First-principles data

Task: estimate the RPBE on r2SCAN geometries result for vacancy-mediated migration of Os in Mo2C [Pbcn, no. 60] (substituting for Mo, with an Mo vacancy partner, cell setting a < c < b) (remark: the same calculation in r2SCAN missed its lab check).
Answer: activation energy of diffusion at a fixed vacancy concentration 2.40 eV

Q: What does optB86b-vdW on r2SCAN geometries give for vacancy-mediated migration of La in RuSi [Pm-3m, no. 221] (on the Ru sublattice, in a pair with one Ru vacancy) (remark: the same calculation in r2SCAN missed its lab check; an upper bound)?
A: The activation energy of diffusion at a fixed vacancy concentration is 2.17 eV.

Task: estimate the r2SCAN result for vacancy-mediated migration of Ag in Ti2AlN [P6_3/mmc, no. 194] (on the Al sublattice, in a pair with one Al vacancy) (remark: this method missed its lab check).
Answer: activation energy of diffusion at a fixed vacancy concentration 0.78 eV

Task: estimate the PBEsol on r2SCAN geometries result for vacancy-mediated migration of Cu in NiSi2 [Fm-3m, no. 225] (on the Si sublattice, in a pair with one Si vacancy) (remark: the same calculation in r2SCAN missed its lab check).
Answer: activation energy of diffusion at a fixed vacancy concentration 1.75 eV

Task: estimate the optB86b-vdW on r2SCAN geometries result for vacancy-mediated migration of La in TiN [Fm-3m, no. 225] (on the Ti sublattice, in a pair with one Ti vacancy) (remark: the same calculation in r2SCAN missed its lab check).
Answer: activation energy of diffusion at a fixed vacancy concentration 3.26 eV

Task: estimate the PBEsol on r2SCAN geometries result for vacancy-mediated migration of In in Ti5Si3 [P6_3/mcm, no. 193] (on the Ti sublattice, in a pair with one Ti vacancy) (remark: the same calculation in r2SCAN missed its lab check; an upper bound).
Answer: activation energy of diffusion at a fixed vacancy concentration 2.41 eV

Q: What does optB86b-vdW on r2SCAN geometries give for Sn migration by the vacancy mechanism in NbSi2 [P6222] (on Si's site, paired with a vacancy of Si) (remark: the same calculation in r2SCAN missed its lab check)?
A: The activation energy of diffusion at a fixed vacancy concentration is 0.50 eV.

Task: estimate the RPBE on r2SCAN geometries result for Re migration by the vacancy mechanism in NbAl3 [I4/mmm] (starting from Re on Al's site and a vacancy of Al, whose lowest pair has Re moved to Nb's site) (remark: the same calculation in r2SCAN missed its lab check; an upper bound).
Answer: activation energy of diffusion at a fixed vacancy concentration 0.76 eV

Q: What does RPBE on r2SCAN geometries give for vacancy-mediated migration of Cr in Ni2Si [Pnma, no. 62] (substitutional on the Ni site, paired with a Ni vacancy, b < a < c setting) (remark: the same calculation in r2SCAN missed its lab check)?
A: The activation energy of diffusion at a fixed vacancy concentration is 1.27 eV.

Task: estimate the r2SCAN result for vacancy-mediated migration of Mo in IrO2 [P4_2/mnm, no. 136] (on the Ir sublattice, in a pair with one Ir vacancy) (remark: this method missed its lab check; a lower path may be missing).
Answer: activation energy of diffusion at a fixed vacancy concentration 4.05 eV

Q: What does RPBE on r2SCAN geometries give for vacancy-mediated migration of Na in Mo3Si [Pm-3n, no. 223] (on the Mo sublattice, in a pair with one Mo vacancy) (remark: the same calculation in r2SCAN missed its lab check)?
A: The activation energy of diffusion at a fixed vacancy concentration is 2.26 eV.

Task: estimate the optB86b-vdW on r2SCAN geometries result for Cu migration by the vacancy mechanism in Pd2Si [P-62m] (on Pd's site, paired with a vacancy of Pd) (remark: the same calculation in r2SCAN missed its lab check).
Answer: activation energy of diffusion at a fixed vacancy concentration 0.84 eV

Task: estimate the PBEsol on r2SCAN geometries result for vacancy-mediated migration of Sc in RuTi [Pm-3m, no. 221] (from substitutional Sc on the Ru sublattice plus an Ru vacancy, the most stable pair having Sc on an Ti site) (remark: the same calculation in r2SCAN missed its lab check; a structure wasn't relaxed in its final electronic state; may not be converged with the cell's size; an upper bound).
Answer: activation energy of diffusion at a fixed vacancy concentration 3.86 eV

Task: estimate the PBEsol on r2SCAN geometries result for vacancy-mediated migration of Pt in ScAl [Pm-3m, no. 221] (on the Sc sublattice, in a pair with one Sc vacancy) (remark: the same calculation in r2SCAN missed its lab check; the whole cell distorts, so it may depend on the cell's size; may not be converged with the cell's size; an upper bound).
Answer: activation energy of diffusion at a fixed vacancy concentration 1.00 eV

Task: estimate the r2SCAN result for vacancy-mediated migration of Hf in Ni2Al3 [P-3m1, no. 164] (on the Al sublattice, in a pair with one Al vacancy) (remark: this method missed its lab check; an upper bound).
Answer: activation energy of diffusion at a fixed vacancy concentration 0.59 eV

Q: What does PBEsol on r2SCAN geometries give for vacancy-mediated migration of Li in NbC [Fm-3m, no. 225] (on the Nb sublattice, in a pair with one Nb vacancy) (remark: the same calculation in r2SCAN missed its lab check; the ideal crystal is unstable in this method; may not be converged with the cell's size)?
A: The activation energy of diffusion at a fixed vacancy concentration is 4.84 eV.